Calculated properties

α-cristobalite SiO2(101) with 4.9 single silanols per nm², surface O atom (bonded to Si, and to Al of the adsorbate; 0.3 Å below the adsorbate-free surface's top heavy atom) beside the adsorbed product of the step O-AlMe(OiPr)* → O-AlHMe* + Me2C=O (earlier: AlMe2(OiPr) monomer binds at O-H and loses Me as CH4), coverage 0.61 per nm²
functional: r2SCAN ΔSCF on r2SCAN+rVV10 geometries
remark: its lab check passed, but had no case like this; the product may have lower forms
O 1s core-level binding energy (CLBE, from the surface's pre-adsorption vacuum level, aligned to one measured peak): 536.71 eV
O 1s CLS relative to the substrate component: -1.27 eV
ΔBE_initial(O 1s) vs. substrate peak: -1.17 eV
O 1s core-level shift from the substrate line (final-state part only): -0.10 eV

ZB gallium(III) arsenide, rhodium substituting for gallium, total magnetization (μB): 1 for q = +1, 2 for q = 0
functional: HISS
remark: the spin is unsure
configuration-coordinate difference ΔQ between the q = +1 and q = 0 equilibrium geometries: 2.49 amu^½ Å
peak atomic displacement for the +1/0 charge-state pair: 0.12 Å

5-fold site on the CrF3(01-12) surface, reaction Cr(CH3)* + F* + Al(CH3)3(g) → Cr(CH3)2* + AlF(CH3)2(g) at a top Cr atom (originally bonded to 5 F), cell area 1.27 nm²
functional: r2SCAN+rVV10
remark: not checked against measurements; a state may be metastable
reaction energy of the ligand's uptake: 0.12 eV

amorphous In-Ga-Zn oxide (In:Ga:Zn = 1:2:1), O atom (bonded to 2 Ga and 1 Zn; 2.73 Å from the defect) at an O vacancy holding one H (charge +1; as H on metal; the missing O was bonded to 2 Ga and 1 Zn; nearest metals Ga at 1.7 Å, Zn at 2.2 Å, Ga at 2.9 Å, Ga at 3.0 Å and Zn at 3.3 Å)
functional: LAK on r2SCAN geometries
remark: such values missed their lab check; a learned potential made the glass; includes a lasting rearrangement of the glass
nuclear quadrupole coupling constant C_Q of ¹⁷O: -4.80 MHz

F-43m InAs containing 2.8×10²⁰ cm⁻³ of Pb_In defects (1.56% of In sites), neutral dopants in a periodic supercell, lattice constants fixed at the undoped r2SCAN+rVV10 values, without SOC
functional: LAK on r2SCAN geometries
remark: not checked against measurements; dopant states pin the Fermi level, so the carrier count is an estimate
net magnetic moment per dopant: 0.91 Bohr magnetons
local magnetization on Pb: 0.11 Bohr magnetons
magnetic moment on the atoms neighboring Pb: 0.34 Bohr magnetons

adsorbate-free (100) surface of Si0.5Ge0.5 with p(2×2)-ordered tilted dimers, C atom (in C5MoO5; bonded to O and Mo; one of 5 alike) of reacted Mo(CO)6 (split into C5MoO5 (on Ge and Si) and CO (on Si)), θ = 0.82 nm⁻²
functional: r2SCAN ΔSCF on r2SCAN+rVV10 geometries
remark: not checked against measurements; one random arrangement of the alloy; other products may be lower
initial-state part of the C 1s shift (relative to C bonded to O and Mo in gaseous hexacarbonylmolybdenum): 0.07 eV

H3PO4-assisted hydrolysis of the Si–N bond in the SiCN cluster model SiF3-N(CH3)SiH3 in aqueous solution, microsolvated by 3 extra waters, 1 mol/L etchant, associative route
functional: LC-ωPBE-D3(BJ)/SMD//B3LYP-D4
remark: this method missed its lab check; ωB97M-V's Si-N barriers are far below those from measured etch rates
free energy of activation ΔG_act (25 °C, max. rise from reactants or any prior minimum): 54.2 kJ mol⁻¹
log10 of the reaction rate per bond in 1/s from the Eyring equation at 25 °C with 1 M etchant: 3.3

Sr4Ti3O10 in the Ruddlesden-Popper structure with 4 substitutional Pb on the Sr sublattice per 2-formula-unit cell, lowest-energy arrangement found, stress-free, space group P1, axes of the ideal Ruddlesden-Popper cell with a ≤ b
functional: DFT-LDA
remark: not checked against measurements
length of lattice vector a: 3.849 Å
b: 3.912 Å
unit cell parameter c: 27.999 Å
cell volume divided by the number of formula units: 210.20 Å3
average bond angle at anions shared by neighboring octahedra: 170.7 deg
maximum deviation of the cell angles from 90°: 4.2 deg

non-crystalline Ga-Zn oxide of metal composition Ga:Zn = 2:1, Ga atom (bonded to 5 O; to 4 O without the defect; 3.35 Å from the defect) at interstitial H (charge -1; as H on metal; nearest metals Ga at 1.6 Å, Zn at 1.8 Å, Zn at 3.0 Å, Ga at 3.4 Å and Ga at 3.4 Å)
functional: HSE06 on r2SCAN geometries
remark: such values missed their lab check; a learned potential made the glass; usually not the lowest form at this charge
⁷¹Ga quadrupole coupling C_Q (eQV_zz/h): 12.4 MHz

outward F diffusion at the Ru/Si-terminated (110) facet of CsCl-type RuSi, F areal density 1.4 nm⁻², from the energetically preferred site 2.15–4.3 Å below the surface to that in the top 2.15 Å
functional: rev-vdW-DF2 + harmonic transition-state theory
remark: not checked against measurements; the shallow and deep sites lie at nearly one depth; rough, as the saddle is mainly a motion of other atoms
log₁₀(k/s⁻¹) at 200 °C: 11.2
log₁₀(k/s⁻¹) at 300 °C: 11.5
log₁₀(k/s⁻¹) at 400 °C: 11.7

reconstructed amorphous Si3N4 containing F and NH, after uptake of 5.2 HF per nm², removal of one surface atom as NH3(g), cell area 1.16 nm²
functional: r2SCAN+rVV10
remark: not checked against measurements; a rebuilt layer, which a real surface needn't reach; an upper bound; one patch of a glass that a learned potential made
minimum removal energy over the sites sampled, any ligands coming from the surface: 1.28 eV

amorphous In2O3, O atom (of a hydroxyl; neighbours In at 2.20 Å (which has 6 O), In at 2.26 Å (3 O), In at 2.44 Å (6 O); H at 0.973 Å; 0.97 Å from the defect) at interstitial H (charge -1; as a hydroxyl; nearest metals In at 2.6 Å, In at 2.7 Å, In at 2.8 Å, In at 3.5 Å and In at 3.6 Å)
functional: DFT (r2SCAN)
remark: such values missed their lab check; a learned potential made the glass; the structure isn't a minimum in HSE06; it may ionize in a larger cell; metals trap two of the electrons, and in HSE06 such forms are almost never as stable as charge +1; includes a lasting rearrangement of the glass
nuclear quadrupole coupling constant C_Q of ¹⁷O: -5.92 MHz
asymmetry ηQ of the quadrupole coupling tensor: 0.39